Computed values

Ruddlesden-Popper Sr2TiO4 with 1 La for Sr and 1 Al for Ti in 4 formula units, lowest arrangement found, stress-free, space group Pmm2, the ideal Ruddlesden-Popper cell's axes a ≤ b, single domain at 0 K and fixed strain by GGA-PBEsol (remark: the same calculation in r2SCAN+rVV10 missed its lab check; a very soft mode makes the permittivity uncertain along one axis) => ⟨ε_s⟩ 61.7, static dielectric tensor component ε_aa 82.1, b-axis static dielectric constant 82.1, total (ionic + electronic) dielectric constant in the c direction 20.7
P42/nmc tetragonal Hf₀.₅Zr₀.₅O₂, Gd on 6.25% of cation sites, compensating O vacancies on 1.56% of O sites, clamped to the polar phase's (111) plane at +3% biaxial strain, in its own lowest orientation, one quasi-random Hf15Zr15Gd2O63 cell by r²SCAN (remark: the same calculation in r2SCAN+rVV10 missed its lab check; the tetragonal cell is distorted, and is tetragonal only on average) => mean static dielectric constant at fixed strain 32.4, static permittivity normal to the film at fixed strain, with its fourfold axis at about 55° to the film's normal 24.1, lowest principal low-frequency permittivity at constant strain, electronic plus ionic 22.5, intermediate principal static dielectric constant at constant strain 28.5, largest eigenvalue of the static dielectric tensor at fixed strain 46.3
monoclinic (P21/c) Hf0.5Zr0.5O2 with Ge on 6.25% of the cation sites and uncompensated vacancies on 1.56% of the O sites, stress-free, one quasi-random Hf15Zr15Ge2O63 cell by HSE (remark: not checked against measurements) => mean static dielectric constant at fixed strain 18.0, ε_∞ (mean) 4.41, lowest principal low-frequency permittivity at constant strain, electronic plus ionic 15.8, intermediate principal static dielectric constant at constant strain 18.4, largest eigenvalue of the static dielectric tensor at fixed strain 19.9
tetragonal HfO₂ in P42/nmc with Al at 12.5% and Ge at 6.25% of the cation sites and O vacancies at 3.12% of the O sites for charge neutrality, stress-free, one quasi-random Hf26Al4Ge2O62 cell by HSE (remark: the same calculation in r2SCAN+rVV10 missed its lab check; the tetragonal cell is distorted, and is tetragonal only on average) => mean static dielectric constant at fixed strain 22.0, lowest principal low-frequency permittivity at constant strain, electronic plus ionic 18.3, intermediate principal static dielectric constant at constant strain 22.1, largest eigenvalue of the static dielectric tensor at fixed strain 25.5
tetragonal (P42/nmc) HfO2 with Y on 6.25% of the cation sites and compensating vacancies on 1.56% of the O sites, clamped to the polar phase's (111) plane at 0% biaxial strain, in its own lowest orientation, one quasi-random Hf30Y2O63 cell by r2SCAN+rVV10 (remark: this method missed its lab check; the tetragonal cell is distorted, and is tetragonal only on average) => mean static dielectric constant at fixed strain 45.5, static permittivity normal to the film at fixed strain, with its fourfold axis at about 55° to the film's normal 38.4, lowest principal low-frequency permittivity at constant strain, electronic plus ionic 19.3, intermediate principal static dielectric constant at constant strain 42.5, largest eigenvalue of the static dielectric tensor at fixed strain 74.9
Ge-doped tetragonal Hf₀.₅Zr₀.₅O₂ (P42/nmc) with 6.25% of the cation sites substituted, stress-free, one quasi-random Hf15Zr15Ge2O64 cell by LDA (remark: the same calculation in r2SCAN+rVV10 missed its lab check; the cell is held, and may deform if free; functionals disagree widely) => mean static dielectric constant at fixed strain 37.7, lowest principal low-frequency permittivity at constant strain, electronic plus ionic 21.0, intermediate principal static dielectric constant at constant strain 44.1, largest eigenvalue of the static dielectric tensor at fixed strain 47.9
anatase TiO₂:Sc,Li (1 Sc replacing Ti, 1 interstitial Li, 8-formula-unit cell), lowest arrangement found, stress-free, space group Cmm2, the ideal anatase cell's axes a ≤ b, single domain at 0 K and fixed strain by LDA (remark: the same calculation in r2SCAN+rVV10 missed its lab check; functionals disagree over twofold along one direction; functionals give different space groups; the cell is polar, so this may be a frozen ferroelectric's response) => ⟨ε_s⟩ 99.8, static dielectric tensor component ε_aa 164, b-axis static dielectric constant 112, total (ionic + electronic) dielectric constant in the c direction 23.5
P42/nmc tetragonal Hf₀.₇₅Zr₀.₂₅O₂, Sr on 3.12% of cation sites, compensating O vacancies on 1.56% of O sites, stress-free, one quasi-random Hf23Zr8SrO63 cell by r²SCAN (remark: the same calculation in r2SCAN+rVV10 missed its lab check; the tetragonal cell is distorted, and is tetragonal only on average; linear only in small fields) => mean static dielectric constant at fixed strain 27.7, lowest principal low-frequency permittivity at constant strain, electronic plus ionic 25.0, intermediate principal static dielectric constant at constant strain 28.4, largest eigenvalue of the static dielectric tensor at fixed strain 29.8
Ba-doped, O-deficient anatase TiO₂ (1 Ba_Ti + 1 V_O in 8 f.u.), lowest arrangement found, stress-free, space group Cm, the ideal anatase cell's axes a ≤ b, single domain at 0 K and fixed strain by r2SCAN+rVV10 with PBEsol's Born charges and ε∞ (remark: this method missed its lab check; the anatase cell is probably only metastable; the anatase cell is partly reconstructed; a very soft mode makes the permittivity uncertain along one axis; functionals disagree over twofold along one direction; functionals give different space groups; the cell is polar, so this may be a frozen ferroelectric's response) => ⟨ε_s⟩ 93.1, static dielectric tensor component ε_aa 225, b-axis static dielectric constant 32.4, total (ionic + electronic) dielectric constant in the c direction 21.6
polar Pca2₁ Hf₀.₅Zr₀.₅O₂ with cation-site fractions of 3.12% Gd and 3.12% Ta, stress-free, one quasi-random Hf15Zr15GdTaO64 cell by r²SCAN => mean static dielectric constant at fixed strain 24.1, ε_a at fixed strain (static, long axis) 20.9, static dielectric constant along b at fixed strain 26.3, static k value along the polar c axis at fixed strain 25.1
rutile TiO2, (111) film strained 25% of the way to the lattice of IrO2, space group C2/m, the ideal rutile cell's axes a ≤ b, single domain at 0 K and fixed strain by LDA (remark: the same calculation in r2SCAN+rVV10 missed its lab check; undoped rutile TiO2 comes out much too soft) => ⟨ε_s⟩ 281, total (electronic + ionic) out-of-plane dielectric constant 304, static dielectric tensor component ε_aa 229, b-axis static dielectric constant 229, total (ionic + electronic) dielectric constant in the c direction 387
Mg-doped polar orthorhombic HfO₂ (Pca2₁) with Mg on 6.25% of cation sites and charge-compensating vacancies on 3.12% of O sites, (111) film at +2% biaxial strain, one quasi-random Hf30Mg2O62 cell by GGA-PBEsol (remark: not checked against measurements) => mean static dielectric constant at fixed strain 25.1, static relative permittivity ε_r along the film normal at constant strain 25.1, ε_∞ (mean) 4.98, ε_a at fixed strain (static, long axis) 21.7, static dielectric constant along b at fixed strain 26.7, static k value along the polar c axis at fixed strain 27.0
monoclinic (P21/c) HfO2 with Al on 6.25% of the cation sites and compensating vacancies on 1.56% of the O sites, clamped to the polar phase's (111) plane at -2% biaxial strain, in its own lowest orientation, one quasi-random Hf30Al2O63 cell by LDA (remark: not checked against measurements; the monoclinic phase is strongly distorted) => mean static dielectric constant at fixed strain 20.1, out-of-plane static dielectric constant at constant strain, long axis about 55° and twofold axis about 55° off the film normal, the normal lying in its acute angle 19.0, ε_∞ (mean) 4.87, lowest principal low-frequency permittivity at constant strain, electronic plus ionic 14.8, intermediate principal static dielectric constant at constant strain 19.7, largest eigenvalue of the static dielectric tensor at fixed strain 25.7
(La, Ga) co-substituted perovskite CaTiO₃ (2 La on Ca sites and 2 Ga on Ti sites per 8 formula units), one quasi-random cell, stress-free, space group Pm, pseudocubic axes a ≤ b ≤ c, single domain at 0 K and fixed strain by LDA (remark: the same calculation in r2SCAN+rVV10 missed its lab check; the perovskite cell's tilts and polarity may come from its cation order; functionals disagree over twofold along one direction; the cell is polar, so this may be a frozen ferroelectric's response; r2SCAN+rVV10 overestimates undoped CaTiO3's permittivity) => ⟨ε_s⟩ 104, static dielectric tensor component ε_aa 114, b-axis static dielectric constant 135, total (ionic + electronic) dielectric constant in the c direction 62.1
orthorhombic Pca2₁ Hf₀.₅Zr₀.₅O₂, (101) film at -3% biaxial strain, one quasi-random Hf16Zr16O64 cell by r2SCAN+rVV10 (remark: not checked against measurements) => mean static dielectric constant at fixed strain 21.7, static relative permittivity ε_r along the film normal at constant strain 23.5, ε_∞ (mean) 4.92, ε_a at fixed strain (static, long axis) 19.4, static dielectric constant along b at fixed strain 21.4, static k value along the polar c axis at fixed strain 24.1
Hf₀.₅Zr₀.₅O₂ in the monoclinic P21/c phase with cation-site fractions of 6.25% Y and 3.12% Ti and a compensating O-site vacancy fraction of 1.56%, stress-free, one quasi-random Zr15Hf14Y2TiO63 cell by LDA => mean static dielectric constant at fixed strain 18.5, lowest principal low-frequency permittivity at constant strain, electronic plus ionic 15.7, intermediate principal static dielectric constant at constant strain 18.9, largest eigenvalue of the static dielectric tensor at fixed strain 20.8